Computed values

| formula | space group | case | experimental value | theory | remark | result |
|---|---|---|---|---|---|---|
| (111) G-phase MnAl12 surface | - | - | - | DFT-r2SCAN | - | work function Φ 4.26 eV |
| Ta8Fe16Zn3Ge5 | P4/mmm | - | - | DFT-r2SCAN | - | bulk modulus B 160 GPa |
| Ni4V4SbTe7 | Pm | - | - | r2SCAN+rVV10 | - | total magnetic moment per atom 0.00 μ_B/atom |
| CaRuSiSe5 | P1 | - | - | DFT-r2SCAN | - | total magnetic moment per atom 0.00 μ_B/atom |
| AsF | P21 | - | - | r2SCAN+rVV10 | - | ρ 4.25 g/cc; E_compound − E_competing phases 20 meV per atom; cohesive energy per atom 3.48 eV atom⁻¹; total DOS at the Fermi energy 0.03 per eV per atom |
| YZn2MoO6 | Pca21 | - | - | DFT-r2SCAN | the magnetic order is undecided | total magnetic moment per atom 0.10 μ_B/atom |
| LaHfFe2 | Pmmn | - | - | DFT-r2SCAN | - | formation enthalpy 0.16 eV atom⁻¹ |
| (116) HgGeSb2 surface | I-42d | - | - | r2SCAN+rVV10 | - | E_surf 0.52 J m⁻² |
| InTiO3 | P-1 | - | - | r2SCAN+U | - | shear modulus 68 GPa; Young's modulus E 181 GPa |
| YCuTeS | Pnma | - | - | r2SCAN+rVV10 | - | total magnetic moment per atom 0.00 μ_B/atom |
| Mn3Co4Ga5 | P2/m | - | - | LDA, by the generalised Bloch theorem | - | spin-spiral stabilisation energy relative to the most stable collinear order (generalised Bloch theorem) 0.0 meV per magnetic atom |
| Mg4NiMn3O8 | C2/m | - | - | r2SCAN+U | - | spin-spiral energy gain over the lowest collinear state 0.0 meV per magnetic atom; canting angle from collinear alignment of the spin spiral's closest spins that rotate relative to each other 0.00 deg; spin-spiral rotation angle per unit length 0 ° per nm |
| NaSr11Ti8V4N24 | Cm | - | - | DFT-r2SCAN | - | ρ 4.66 g/cc; E_compound − E_competing phases 44 meV per atom; cohesive energy per atom 5.46 eV atom⁻¹; total DOS at the Fermi energy 0.05 per eV per atom |
| Th8SbAs3O4N4 | P3m1 | - | - | r2SCAN+rVV10 | - | total magnetic moment per atom 0.00 μ_B/atom |
| (33-1) CdZn2TeSe2 surface | Cc | - | - | r2SCAN+rVV10 | - | E_surf 0.41 J m⁻² |
| Na2Mg3Pb2 | P42/mcm | - | - | DFT-r2SCAN | - | theoretical energy gap 0.00 eV |
| ZnNiFe4O8 | F-43m | - | Ni0.5Zn0.5Fe2O4 (alloy, Fd-3m): optical gap = 1.98 eV (ceramic, direct, sintered at 900 C) | r2SCAN+U | - | theoretical E_g^dir 1.89 eV |
| Nb2MoO6 | P-421m | - | - | DFT-r2SCAN | - | ρ 5.97 g/cc; E_compound − E_competing phases 35 meV per atom; cohesive energy per atom 6.51 eV atom⁻¹ |
| Mg3ZrO5 | Pc | - | - | DFT-r2SCAN | - | V/N 10.6 Å³/atom |
| MgZrO3 | R3c | - | - | DFT-HSE06 | - | theoretical energy gap 6.46 eV |
| Sb2SiS6 | Pnn2 | - | - | r2SCAN+rVV10 | - | V/N 27.3 Å³/atom |
| VSBr | Pmmn | (001) surface | - | r2SCAN+rVV10 | - | E_surf 0.14 J m⁻² |
| BaSb2 | P21/m | - | - | HSE06 with spin-orbit coupling | - | spin–orbit lowering of the HSE06 gap E_g 0.00 eV; HSE06 gap w/o SOC 0.00 eV |
| Mn2NiPdCu4 | P4/mmm | - | - | DFT-r2SCAN | - | bulk modulus B 149 GPa |
| (013) YCoSi2 surface | P21/m | - | - | DFT-r2SCAN | - | work function Φ 3.95 eV |
| Mg5N2Te2 | P4/mmm | - | - | r2SCAN+rVV10 | - | total magnetic moment per atom 0.00 μ_B/atom |
| Lu2In3P5 | R-3m | - | - | r2SCAN+rVV10 | - | formation enthalpy -0.72 eV atom⁻¹ |
| BaAg4O3 | Pbcm | - | - | r2SCAN+rVV10 | - | formation enthalpy -0.86 eV atom⁻¹ |
| RbMnP | I4/mmm | - | - | r2SCAN+rVV10 | - | formation enthalpy -0.63 eV atom⁻¹ |
| NaIn4Ru3O14 | C2 | - | - | DFT-r2SCAN | - | total magnetic moment per atom 0.00 μ_B/atom |
| BaSm2MnHPO2F2 | R3m | - | - | DFT-HSE06 | 4f levels left out | theoretical energy gap 2.60 eV |
| Lu2VMnC3 | Cm | - | - | DFT-r2SCAN | - | formation enthalpy -0.50 eV atom⁻¹ |